Calculated properties

At the r2SCAN+rVV10 level, C20H14Br4N6O6 [P-1, #2] shows a mean atomic volume of 11 Å^3/atom.

According to r2SCAN+rVV10, C12H10CrO3S [P21, #4] has a mean atomic volume of 10 Å^3/atom.

At the r2SCAN+U level, Fe5SnP6O24 [R3, #146] shows a net spin moment of 0.1 μB per atom.

At the r2SCAN level, Al3NiZr3Si2 [P-62m, #189] shows a Bader volume averaged over Zr sites of 14.8 Å3, a Bader volume averaged over Ni sites of 23.6 Å3, a Bader volume averaged over Al sites of 9.6 Å3 and a Bader volume averaged over Si sites of 25.5 Å3.

According to r2SCAN, Y5Sn4 [Pnma] has a formation energy per atom of -0.9 eV per atom.

According to r2SCAN+U shifted to the HSE06 gap, V2Ba2F11 [P32, #145] has a no(589 nm) of 1.46 and a n (E ∥ c, λ = 589 nm) of 1.31.

At the r2SCAN+rVV10 level, Na2AgPSe4 [I-4] shows a formation energy per atom of -0.6 eV per atom.

According to r2SCAN+rVV10, Zn3BaSb3 [P63/m, #176] has a (ρλ)_max (worst transport axis) of 50.8 ×10⁻¹⁶ Ω m².

According to r2SCAN, NiLa [Pnma, #62] has a Bader volume averaged over La sites of 24.1 Å3 and a Bader volume averaged over Ni sites of 21.0 Å3.

At the HSE06 level, BaPbZn2F8 [I-4] shows a computed band gap with SOC of 6.19 eV and a computed Eg^dir (with SOC) of 6.19 eV.

According to r2SCAN, Zr6Co2Zn [Immm] has an average QTAIM charge of Zr of 0.91 e, an average QTAIM charge of Co of -2.00 e and an average QTAIM charge of Zn of -1.48 e.

At the r2SCAN level, ZnIr2Hf3 [Cmmm, #65] shows a mean atomic volume of 17 Å^3/atom.

According to r2SCAN, TaCrAl [Imma] has a N_5d(EF) of Ta in states/(eV·Ta atom) of 0.87, a N_3d(EF) of Cr in states/(eV·Cr atom) of 0.59 and a N_3p(EF) of Al in states/(eV·Al atom) of 0.15.

At the r2SCAN level, InPd3P [P1, #1] shows a C_abs/V of a small sphere in water (400–700 nm) of 18 μm²/μm³ and a C_abs/V of a small sphere in water (700–1350 nm) of 5.0 μm²/μm³.

According to r2SCAN, RhNiLaAs2 [P4/nmm, #129] has a N_5d(EF) of La in states/(eV·La atom) of 0.23, a N_4f(EF) of La in states/(eV·La atom) of 0.046, a N_3d(EF) of Ni in states/(eV·Ni atom) of 0.19, a N_4d(EF) of Rh in states/(eV·Rh atom) of 0.53, a N_4s(EF) of As in states/(eV·As atom) of 0.015 and a N_4p(EF) of As in states/(eV·As atom) of 0.15.

According to r2SCAN, SnGa2La8 [C2/m, #12] has a formation energy per atom of -0.4 eV per atom.